First-principles data

1. YNi3AlTl (Imma): DFT (r2SCAN) energy of formation -0.30 eV per atom
2. SrPdIn (P-62m, hexagonal), (10-10) face, t_film = 13.0 Å: GAM (remark: doubtful) density of states within about 0.2 eV of the Fermi level 0.613 states/eV per atom
3. CrFeCo2 (P4/mmm), neutral Cr vacancy, 32-atom cell: DFT-PBEsol (remark: doubtful) density of states within about 0.4 eV of the Fermi level 1.135 states/eV per atom, spin polarisation near the Fermi level -26.98 %, net spin moment of the cell 13.85 μB, largest spin moment on one atom 2.049 μB
4. ScHfRhZn (P4mm, tetragonal), Al at the Zn position, 1 out of 8: DFT (r2SCAN) lattice constant a 3.268 Å, lattice constant c 6.602 Å, mean distance from the doped site to its 8 nearest neighbours 2.895 Å, change in volume per atom 0.479 %